Calculated properties

According to r²SCAN, Au6Pd2Y in C2/m (remark: metallic, and in good metals electrons carry most of the heat) has a bulk over shear modulus of 4.16, a longitudinal sound speed of 3.47 km/s, a transverse sound speed of 1.48 km/s, a mean sound speed of 1.67 km/s, a Debye temperature of 191 K and a minimum lattice thermal conductivity of 0.53 W/(m K).
At the r²SCAN level, AuRhY2 in Amm2 (remark: metallic, and in good metals electrons carry most of the heat) shows a bulk over shear modulus of 3.14, a longitudinal sound speed of 3.93 km/s, a transverse sound speed of 1.86 km/s, a mean sound speed of 2.09 km/s, a Debye temperature of 221 K and a minimum lattice thermal conductivity of 0.54 W/(m K).
At the r2SCAN+rVV10 level, ordered W0.5Mo0.5Se1.5S0.5 in P-6m2 shows a bulk over shear modulus of 1.41, a longitudinal sound speed of 3.69 km/s, a transverse sound speed of 2.23 km/s, a mean sound speed of 2.46 km/s, a Debye temperature of 270 K and a minimum lattice thermal conductivity of 0.61 W/(m K).
At the r²SCAN level, Ca2AuZnN in P21/m (remark: metallic, and in good metals electrons carry most of the heat) shows a bulk over shear modulus of 2.35, a longitudinal sound speed of 3.98 km/s, a transverse sound speed of 2.07 km/s, a mean sound speed of 2.32 km/s, a Debye temperature of 258 K and a minimum lattice thermal conductivity of 0.63 W/(m K).